Al2Ti (Immm) by DFT-PBE → density of states within about 0.2 eV of the Fermi energy 0.978 states/eV per atom, ⟨vF⟩ 3.186 10⁵ m/s, direction-averaged Drude plasma frequency 4.919 eV, ρ × λ (directional average) 8.924 10⁻¹⁶ Ω m²
NbCr2Si6 (C222), +2% biaxial strain in the (001) plane, other dimensions held by DFT-PBEsol → density of states within about 0.2 eV of the Fermi energy 0.436 states/eV per atom, elastic strain energy 13.82 meV/atom, average of the two in-plane principal stresses (tension taken as positive) 8.313 GPa
RhCuAl2 (C2/m) by DFT-r2SCAN → density of states within about 0.2 eV of the Fermi energy 0.326 states/eV per atom, ⟨vF⟩ 7.363 10⁵ m/s
TaSTe (R3m), on the lattice of ReSTe by DFT (LDA) → density of states within about 0.2 eV of the Fermi energy 1.347 states/eV per atom, ⟨vF⟩ 2.033 10⁵ m/s
bcc iron by DFT (LDA) → density of states within about 0.2 eV of the Fermi energy 0.949 states/eV per atom, ⟨vF⟩ 4.291 10⁵ m/s, spin polarisation of the electronic states near the Fermi level 39.49 %, G_VRH 117.4 GPa, Hill-averaged Young's modulus 306.2 GPa, elastic stiffness c11 368.7 GPa; vs measured: shear modulus = 81.6 GPa (bcc), Young's modulus = 211 GPa (bcc), C11 = 234 GPa (bcc, single crystal, 298 K)
fcc Ir (Fm-3m) by DFT (LDA) → density of states within about 0.2 eV of the Fermi energy 0.893 states/eV per atom, ⟨vF⟩ 8.091 10⁵ m/s, G_VRH 254.3 GPa, Hill-averaged Young's modulus 631.7 GPa, elastic stiffness c11 676.9 GPa, elastic stiffness c12 273.7 GPa; vs measured: shear modulus = 208.88 GPa (A1 (fcc)), Young's modulus = 524 GPa (bulk value), C11 = 580 GPa (fcc, 298 K), C12 = 242 GPa (fcc, 298 K)
CsCl-type rhodium aluminide by r2SCAN+rVV10 → density of states within about 0.2 eV of the Fermi energy 0.232 states/eV per atom, ⟨vF⟩ 5.684 10⁵ m/s, G_VRH 108.9 GPa, Hill-averaged Young's modulus 280.2 GPa, elastic stiffness c11 336.7 GPa, elastic stiffness c12 160.7 GPa
CuPtMn2 (F-43m) by DFT-PBEsol (remark: not the ground state; doubtful) → density of states within about 0.2 eV of the Fermi energy 0.555 states/eV per atom, spin polarisation of the electronic states near the Fermi level 46.37 %